DFT results

At the r2SCAN level, monoclinic Cr2V2C3 (C2/m) shows an ε2^inter(0.5 eV) of 94, an ε2^inter(0.75 eV) of 40, an ε2^inter(1 eV) of 46, an ε2^inter(1.25 eV) of 32, an ε2^inter(1.5 eV) of 25 and an ε2^inter(2 eV) of 21.

According to r2SCAN, tetragonal ZnAg3Pd4 (I4/mmm) has an ε2^inter(0.5 eV) of 26, an ε2^inter(0.75 eV) of 17, an ε2^inter(1 eV) of 25, an ε2^inter(1.25 eV) of 28, an ε2^inter(1.5 eV) of 25 and an ε2^inter(2 eV) of 18.